Computed values

According to DFT (r2SCAN), amorphous Fe57B22Ni14Si7 (remark: a learned potential made the glass; the density missed its lab check) has a Young's modulus of 148.501 GPa. According to DFT (r2SCAN), Ag₈Au₂Zn (C2/m) has a Vzz at the Au nucleus of -1.95 ×10²¹ V/m², an EFG asymmetry parameter η at the Au site of 0.89, a magnitude of the Au quadrupole coupling constant of 25.8 MHz and a highest ν_NQR(Au) of 14.5 MHz. At the DFT (r2SCAN) level, Pd₆AuAl₂ (C2/m) shows a Vzz at the Au nucleus of 10.8 ×10²¹ V/m², an EFG asymmetry parameter η at the Au site of 0.96, a magnitude of the Au quadrupole coupling constant of 143 MHz and a highest ν_NQR(Au) of 81.7 MHz. According to HSE06 + spin-orbit coupling, electrons in the conduction band of K₂P₃ (Fmmm) has a Seebeck coefficient S at T = 900 K and doping concentration 1e+18 cm⁻³ of -696 μV K⁻¹, a Seebeck coefficient S at T = 900 K and doping concentration 1e+19 cm⁻³ of -504 μV K⁻¹, a Seebeck coefficient S at T = 900 K and doping concentration 1e+20 cm⁻³ of -316 μV K⁻¹ and a Seebeck coefficient S at T = 900 K and doping concentration 1e+21 cm⁻³ of -175 μV K⁻¹. According to r2SCAN with HSE06 band edges, Nb on the Zr site in orthorhombic-I ZrO₂ (in the growth that favours it most) has a formation energy in the +1 charge state with the Fermi level at the valence band maximum of -3.52 eV, a formation energy in the 0 charge state with the Fermi level at the valence band maximum of 0.54 eV and a formation energy in the -1 charge state with the Fermi level at the valence band maximum of 4.99 eV. According to r2SCAN + spin-orbit coupling, YCoOs (Imma) has a magnetocrystalline anisotropy constant of 1.55 MJ/m³ and a MCA energy of 0.49 meV per magnetic atom. At the hybrid DFT (HSE06) level, Fe(O₂)F₂ (P1̄) shows a maximum absolute local magnetic moment on Fe (atomic-sphere integration) of 3.47 μB and a maximum absolute local magnetic moment on O (atomic-sphere integration) of 0.56 μB. According to HSE06 + spin-orbit coupling, GaSb/InP0.3125Sb0.6875 on InP0.3125Sb0.6875(001) has a CBO (InP₀.₃₁₂₅Sb₀.₆₈₇₅ relative to GaSb) of -0.124 eV and a calculated band gap of InP₀.₃₁₂₅Sb₀.₆₈₇₅ of 0.218 eV. According to r2SCAN+rVV10, PuH₂I₃ (P1̄) has a ΔE_hull of 50 meV/atom. According to DFT (r2SCAN), BaCaPtSi3 (Fmmm) has a Vzz at the Pt nucleus of 44.7 ×10²¹ V/m² and an EFG asymmetry parameter η at the Pt site of 0.00. According to r2SCAN+rVV10, cubic ThN(111) grown on monoclinic Co₂Al₉(101) (remark: the work of separation and contact potential missed their lab checks) has a work function of ThN minus that of Co₂Al₉ of -0.58 eV. According to DFT (r2SCAN), Ag₅AuGa₂ (Immm) has a Vzz at the Au nucleus of -11.5 ×10²¹ V/m², an EFG asymmetry parameter η at the Au site of 0.26, a magnitude of the Au quadrupole coupling constant of 152 MHz and a highest ν_NQR(Au) of 76.7 MHz. At the r2SCAN+rVV10 level, pilsenite (Bi₄Te₃) (R3̄m) shows a formation enthalpy of -0.19 eV per atom. At the DFT (r2SCAN) level, Au-197 Moessbauer spectrometry of ThAuSi (P6̄m2) shows a gold quadrupole splitting Δ of 1.24 mm/s, a Vzz at the Au nucleus of 11.7 ×10²¹ V/m² and an EFG asymmetry parameter η at the Au site of 0.00. At the r2SCAN + spin-orbit coupling level, Fe₂Ni₆Ga (C2/m) shows a Fe orbital moment for magnetization along the b axis of 0.054 μB and an orbital magnetic moment of iron with spins along [1 0 0.62] of 0.055 μB. According to r2SCAN+rVV10, Ir-193 Moessbauer spectrometry of Ba₂IrSi (R3m) has an iridium quadrupole splitting Δ of 3.79 mm/s, a Vzz at the Ir nucleus of 24.5 ×10²¹ V/m² and an EFG asymmetry parameter η at the Ir site of 0.00.